Calculated properties

| compound | case | functional | remark | result |
|---|---|---|---|---|
| Si-H bond of Si(SiH₃)₂F-H, a model cluster for silicon, oxidized by aqueous H₂O₂ in the presence of HCl | nonconcerted oxidation, 3 additional explicit H₂O, 1 M preformed etchant complex | r2SCAN-D4/SMD//B3LYP-D4 | this method missed its lab check; in ωB97M-V/SMD it lies below a neighboring minimum, so is no barrier from that side | G(TS1) − G(separated reactants) for Si–O bond formation with H transfer at 25 °C 54.5 kJ/mol |
| wet-etch step in which aqueous HF₂⁻ breaks the Si-Ge bond of the SiGe cluster model Si(OH)F₂-GeH₃ | 3 added explicit waters, c(etchant) = 1 mol/L, along the associative path | ωB97M-V/C-PCM//B3LYP-D4 | this method missed its lab check | ΔG‡(TS1) vs. separated reactants (Si–F formation, 25 °C) 14.7 kJ/mol; relative Gibbs energy of intermediate 1 (adduct, 25 °C, separated reactants = 0) -4.1 kJ/mol; free energy of the second transition state (Si-F bond formation with 4 hydrogen transfers) with respect to the isolated reactants at 25 °C 34.1 kJ/mol; second-intermediate free energy referenced to the free reactants (adduct, 25 °C) -17.9 kJ/mol; G(TS3, Si-Ge breaking) − ΣG(isolated reactants) at 25 °C 28.7 kJ/mol; INT3 free energy at 25 °C referenced to infinitely separated reactants (after bond scission, with a new group on the reaction center) 7.4 kJ/mol |
| oxidation of the Si–C bond in low-k OSG (modeled as a Si(OH)₂F-CH₃ cluster) by H₂O₂ in water | explicit solvation by 3 extra waters, 1 molar etchant, oxidation in more than one elementary step | ωB97M-V/C-PCM//B3LYP-D4 | this method missed its lab check; in ωB97M-V/SMD it lies below a neighboring minimum, so is no barrier from that side | G(TS1) − G(separated reactants) for Si–O bond formation with H transfer at 25 °C 61.8 kJ/mol |
| the aqueous cleavage of the Y-O bond of Y(OH)2(H2O)-OSi(OH)3 (a cluster model of a silicate of Y) by HF | 3 further explicit waters, etchant at 1 mol/L, a path on which the metal first binds the new group | ωB97M-V/C-PCM//B3LYP-D4 | this method missed its lab check; includes the metal's uptake of water; the metal may hold too few waters; forms with a further bridge, which can be much lower, were left out | ΔG‡(TS1) vs. separated reactants (Y–F formation, 25 °C) -99.7 kJ/mol; relative free energy of the pre-cleavage intermediate carrying a new non-aqua ligand on the metal (25 °C, sum of isolated reactants set to zero) -139.7 kJ/mol; G_rel(TS2) at 25 °C (Y–O bond rupture, isolated reactants = 0) -99.7 kJ/mol |
| H₃PO₄-induced Ge–N bond rupture in the oxidized germanium nitride surface model GeF₃-NH₂ under aqueous conditions | 3 added explicit waters, c(etchant) = 1 mol/L, along the associative path | ωB97M-V/SMD//B3LYP-D4 | this method missed its lab check; in ωB97M-V/SMD it lies below a neighboring minimum, so is no barrier from that side | G(TS1) − G(separated reactants) for Ge–O bond formation with H transfer at 25 °C 28.9 kJ/mol |
| aqueous cleavage of the Sn-O bond of Sn(CH3)(OH)2-OSn(OH)2CH3 (a cluster model of a tin-oxo resist) by acetic acid | 3 additional explicit water molecules, 1 M etchant, pathway in which the metal first binds the incoming group | r2SCAN-D4/SMD//B3LYP-D4 | this method missed its lab check; the vibrations don't confirm a saddle; includes the metal's uptake of water; the metal may hold too few waters; forms with a further bridge, which can be much lower, were left out | G(TS1) − G(separated reactants) for Sn–O bond formation with H transfer at 25 °C -19.2 kJ/mol |
| the aqueous cleavage of the Si-Br bond of Si(SiH3)3-Br (a cluster model of silicon after a halogen's etch) by HF2⁻ | 4 further explicit waters, etchant at 1 mol/L, associative path | ωB97M-V/SMD//B3LYP-D4 | this method missed its lab check; no saddle was found, so a constrained structure stands in for it; in ωB97M-V/SMD it lies below a neighboring minimum, so is no barrier from that side | ΔG‡(TS1) vs. separated reactants (Si–F formation, 25 °C) 14.9 kJ/mol |
| ring opening of SiF₂O(SiH₂O) (a cluster model for strained SiO₂) by H₃PO₄ in water at the Si–O bond of SiF₂-O | 3 added explicit waters, c(etchant) = 1 mol/L, along the associative path | r2SCAN-D4/SMD//B3LYP-D4 | this method missed its lab check; no saddle was found, so a constrained structure stands in for it | ΔG‡(TS1) vs. separated reactants (Si–O formation, 25 °C) 30.3 kJ/mol |
| Ta-O bond breaking by H₃PO₄(aq) in Ta₂O₅ modeled as a TaO(OH)₂-OTaO(OH)₂ cluster | 1 further explicit water, 1 mol/L etchant, metal-first pathway (the new group binds the metal first) | r2SCAN-D4/SMD//B3LYP-D4 | this method missed its lab check; in ωB97M-V/SMD it lies below a neighboring minimum, so is no barrier from that side; includes the metal's uptake of water; the metal may hold too few waters; forms with a further bridge, which can be much lower, were left out | ΔG‡(TS1) vs. separated reactants (Ta–O formation, 25 °C) -47.7 kJ/mol |
| aqueous hydrolysis of the silicon model compound SiH(SiH₃)₂-SiH₃ at the Si-Si bond | in neat water with 6 additional explicit waters, associative route | PBE0-D3(BJ)/SMD//B3LYP-D4 | this method missed its lab check; in ωB97M-V/SMD it lies below a neighboring minimum, so is no barrier from that side | first transition-state Gibbs energy referenced to infinitely separated reactants (silicon–oxygen bond formation and 2 hydrogen transfers, 25 °C) 99.3 kJ/mol |
| oxidation of the Ge–Si bond in the SiGe cluster model GeH₂F-SiH₃ by H₂O₂ in aqueous solution | explicit solvation by 3 extra waters, 1 molar etchant, oxidation in more than one elementary step | DLPNO-CCSD(T)/CBS//B3LYP-D4 plus ωB97M-V/SMD solvation | this method missed its lab check; in ωB97M-V/SMD it lies below a neighboring minimum, so is no barrier from that side | G(TS1) − G(separated reactants) for Si–O bond formation with H transfer at 25 °C 75.2 kJ/mol |
| aqueous Ge-O scission with H₂O₂ as the etching species (no O-O cleavage, Ge(OGeH₃)₂(OH)-OGeH₃ cluster for GeO₂) | 3 added explicit waters, c(etchant) = 1 mol/L, along the associative path | ωB97M-V/C-PCM//B3LYP-D4 | this method missed its lab check; in ωB97M-V/SMD it lies below a neighboring minimum, so is no barrier from that side | first transition-state Gibbs energy referenced to infinitely separated reactants (germanium–oxygen bond formation and 2 hydrogen transfers, 25 °C) 68.5 kJ/mol; TS2 free energy referenced to the free reactants (H-transfer step, T = 25 °C) 49.4 kJ/mol |